DFT results

HfZrV2Se8 (C2/m); r2SCAN+D3(BJ); magnetic moment 0.2 Bohr magnetons per atom
HfTiO₄ (hafnium titanate) (I4₁md, tetragonal); vdW-DF-cx; calculated bandgap 2.3 eV [measured: HfTiO4 (orthorhombic, Pbcn): optical gap 3.42 eV (nanostructure, nanocrystalline sputtered film, allowed indirect transition, optical transmission)]